{"compound": "SrMg3Cu", "space_group": "P21/m", "system": "(110) surface, 8.1 Å film", "method": "DFT (r2SCAN)", "work function Φ [eV]": 3.03}
{"compound": "Rh4Zn3Sb", "space_group": "I4/mmm", "system": "neutral Zn vacancy (next to 8 Rh, 1 Sb and 5 Zn), 32-atom cell", "method": "r2SCAN+SOC", "density of states within about 0.4 eV of the Fermi energy [states/eV per atom]": 0.292}
{"compound": "M-type gadolinium tantalate", "method": "PBE0", "theoretical widest DOS gap near the Fermi level EF [eV]": 6.359, "theoretical gap between the highest occupied and lowest unoccupied levels [eV]": 6.359, "maximum site-projected spin moment [Bohr magnetons]": 6.942}
{"compound": "Y4P4Te3Se", "space_group": "Cm", "method": "BLYP", "theoretical band-gap energy [eV]": 0.00}
{"compound": "VSe2H", "space_group": "R3m", "system": "2D sheet, N = 3 layers", "method": "HSE06+D3(BJ)", "ionization energy [eV]": 5.69}
{"compound": "Ag3RbTe2", "space_group": "P-3m1", "method": "DFT (PBEsol)", "theoretical widest DOS gap near the Fermi level EF [eV]": 1.407, "theoretical gap between the highest occupied and lowest unoccupied levels [eV]": 1.407}
{"compound": "wurtz-stannite CdCu2SiS4", "system": "Ga_Si, 1 in every 4 substituted", "method": "DFT (PBEsol)", "substitution energy [eV]": 0.40}
{"compound": "Mg2BaLi2Si2(10-10) surface", "space_group": "R-3m", "system": "3.9 Å thick film", "method": "rMS-RPBEl", "density of states within about 0.2 eV of the Fermi energy [states/eV per atom]": 0.336}
{"compound": "CuNb4Si", "space_group": "P4/mcc", "system": "Pd_Cu, 1 in every 8 substituted", "method": "SG4", "substitution energy [eV]": -0.37}
{"compound": "Rb2MoBr5I", "space_group": "I4mm", "system": "neutral I-on-Br antisite (5-fold site), 36-atom cell, from the pure elements", "method": "vdW-DF2", "remark": "doubtful: it includes the strain energy of another functional's geometry", "formation enthalpy [eV]": 0.48}
{"compound": "GeSi3C", "space_group": "Cm", "system": "neutral Ge vacancy (next to 3 C and 1 Si), 40-atom cell", "method": "GFN1-xTB (tight binding)", "density of states within about 0.4 eV of the Fermi energy [states/eV per atom]": 0.316}
{"compound": "BaTiF6", "space_group": "R-3m", "system": "(11-20) surface, 7.4 Å film", "method": "vdW-DF-cx", "ionization energy [eV]": 9.02}
{"compound": "CrTiHf2C4", "space_group": "C2/m", "method": "MACE-MPA-0 (machine-learned potential)", "G_VRH [GPa]": 173.1, "Hill Young's modulus EH [GPa]": 419.7, "VRH Poisson's ratio": 0.212, "longitudinal acoustic velocity (polycrystalline average) [km/s]": 7.005, "transverse acoustic velocity vT in polycrystalline form [km/s]": 4.234, "ΘD (elastic) [K]": 629.4}
{"compound": "In7CuLa2", "space_group": "P4mm", "system": "Ag_Cu, 1 in every 4 substituted", "method": "vdW-DF-C09", "density of states within about 0.4 eV of the Fermi energy [states/eV per atom]": 0.426}
{"compound": "Sc3Rh2In3", "space_group": "P-62m", "system": "(10-10) surface, 12.8 Å film", "method": "DFT-LDA", "remark": "doubtful: it includes the strain energy of another functional's geometry", "specific surface energy [J m⁻²]": 1.80}
{"compound": "NiBi2O6", "space_group": "Pnnm", "system": "neutral Ni vacancy, 36-atom cell", "method": "DFT (r2SCAN)", "mean outward displacement of first-shell atoms from the defect site [Å]": 0.208, "largest host-atom relaxation distance [Å]": 0.251}